At the LDA level, a neutral Se vacancy defect (v_Se) (site 2 of 4) in CrPSe4 (space group P-1) (36-atom cell) shows a total spin magnetic moment of the cell of 18 μ_B and a largest atomic spin magnetic moment of 3.175 μ_B. At the HSE12s level, AlNiLa3S7 (space group P63) (remark: not the ground state) shows a calculated largest E_g near the Fermi energy of 3.322 eV, a calculated energy gap between occupied and unoccupied states of 3.322 eV and a largest atomic spin magnetic moment of 1.687 μ_B. According to PBEsol+SOC, CoZnTe2O6 (space group P21/c) has a largest atomic spin magnetic moment of 2.541 μ_B and a maximum absolute site-resolved orbital moment m_orb of 0.201 μ_B. At the PBEsol level, W-site Fe (Fe_W) in W4NbZr (space group F-43m) (1 in 16) shows a density of states N(E) averaged over approximately E_F ± 0.4 eV of 0.745 states/eV per atom. According to HSE06, a (11-20) film of ScInS2 (about 7 Å thick (on the ordered crystal's own axes)) has an ionisation energy of 5.22 eV. At the r²SCAN level, O-site N (N_O) (next to 1 Mg, 2 Sn and 1 Zn) in Sn2Zn3MgO8 (space group C2/m) (1 in 16) shows a calculated largest E_g near the Fermi energy of 0.690 eV and a calculated energy gap between occupied and unoccupied states of 0.511 eV. At the r²SCAN level, a neutral Al vacancy defect (v_Al) (7-fold site) in Al3Pd4Y (space group R-3m) (32-atom cell, from the pure elements) shows a ΔE_f of 2.34 eV. According to LDA, a neutral Si vacancy (site 5 of 5) in GeSi7 (space group Pmma) (32-atom cell, Si-rich) (remark: doubtful: it includes the strain energy of another functional's geometry) has a ΔE_f of 3.39 eV. According to HISS, Zn8SSe7 (space group R3m) has a calculated largest E_g near the Fermi energy of 2.885 eV and a calculated energy gap between occupied and unoccupied states of 2.885 eV. According to SevenNet-l3i5 (machine-learned potential), Al3CuRu2 (space group P4/nmm) has an E_form of -0.59 eV/atom. At the r²SCAN level, a neutral Cs vacancy in CsMg2Zn2As3 (space group P-4m2) (32-atom cell) shows a mean radial shift ⟨Δr⟩ of the defect's first neighbours (negative if inward) of -0.006 Å and a largest displacement of a host atom of 0.065 Å. According to MGGAC, the (11-20) surface of MgCN2 (space group R-3m) (6.5 Å film) has a calculated energy band gap of 4.68 eV.